First-principles data

Hf$_{3}$Te$_{4}$ (space group C2/m) was studied in r2SCAN+rVV10, where its number of electrons in occupied 5d states per Hf atom equals 3.2, its barycentre of the filled part of the Hf 5d band referenced to the Fermi energy equals -2.86 eV, its number of electrons in occupied 5s states per Te atom equals 1.7, its barycentre of the filled part of the Te 5s band referenced to the Fermi energy equals -12.30 eV, its number of electrons in occupied 5p states per Te atom equals 4.3 and its barycentre of the filled part of the Te 5p band referenced to the Fermi energy equals -3.98 eV.
AuCo$_{2}$MnN (space group P4/mmm) was studied in r2SCAN meta-GGA, where its number of electrons in occupied 3d states per Mn atom equals 5.5, its barycentre of the filled part of the Mn 3d band referenced to the Fermi energy equals -3.10 eV, its number of electrons in occupied 3d states per Co atom equals 7.7, its barycentre of the filled part of the Co 3d band referenced to the Fermi energy equals -2.44 eV, its number of electrons in occupied 5d states per Au atom equals 9.7 and its barycentre of the filled part of the Au 5d band referenced to the Fermi energy equals -5.21 eV.